Computed values

[DFT-r2SCAN] Ga4SiO8 in C2/m, +1.5% biaxial strain in the (001) plane: a-axis lattice constant = 12.48 Å, unit-cell parameter b = 2.986 Å, c-axis lattice parameter = 9.279 Å, crystallographic density Dx = 5.212 g/cc, mean nearest-neighbor separation = 1.825 Å, shortest Si nearest-neighbour distance = 1.716 Å
[rSCAN] Al₂Cl₂SSe in Pm, #6 (remark: doubtful: it includes the strain energy of another functional's geometry): AlSCl–AlSeCl mixing energy (P3m1 endmembers as reference) = 2.521 meV atom⁻¹
[DFT-r2SCAN] ordered Si₀.₅Ge₀.₅ in R-3m, #166: lowest zone-center optical phonon frequency (negative if imaginary) = 60.52 cm-1
[DFT-PBEsol] AsAu₃Se₄ in P-43m, #215: ν_VRH = 0.437, longitudinal sound velocity vl (polycrystalline) = 3.198 km s⁻¹, polycrystalline shear wave velocity = 1.067 km s⁻¹, ΘD (elastic) = 123.3 K
[r2SCAN+D3(BJ)] Ag2HfCl6 in P-31m (remark: doubtful): average electron effective mass = 0.99 m₀
[CHGNet 0.3.0 (machine-learned potential)] Nb₃Ru in Fm-3m, #225, at 5 GPa: lowest zone-center optical phonon frequency (negative if imaginary) = 67.61 cm-1
[DFT-r2SCAN] AuBiCsNa in Ama2, #40: ΔEf = -0.44 eV per atom
[DFT-PBEsol] Li2PbCl4 in C2/m: atomic volume = 25.5 Å³/atom
[DSH] Rb2Li2ThO4 in C2/m, +1.5% biaxial strain in the (010) plane: calculated band-gap energy = 6.72 eV
[r2SCAN+rVV10] AlCu₂Ni in F-43m, #216: calculated band-gap energy = 0.00 eV
[rev-vdW-DF2] orthorhombic silicon(IV) sulfide, under +5.4% shear between [100] and [010]: E_strained − E_unstrained = 2.684 meV atom⁻¹, τ_shear = 0.659 GPa
[N12] LiNbO3-type magnesium metatitanate: average electron effective mass = 2.07 m₀
[DD-r2SCANH] Ag₂Br₆GeSn in R3, #146, uniaxial strain ε = -4.5% along [0001]: calculated band-gap energy = 4.38 eV
[DFT-r2SCAN] AlCdCuS₃ in Cm, #8, (001) in-plane biaxial strain of +2%, no out-of-plane cell relaxation (remark: without LO-TO splitting): top zone-centre optical mode = 452 cm-1
[vdW-DF] Cu₂MgSSe₃Sn in Cm, #8 (remark: doubtful: it includes the strain energy of another functional's geometry): ΔEf = -0.54 eV per atom
[MS1] CNb₂Si in Pmn2₁, #31: atomic volume = 14.2 Å³/atom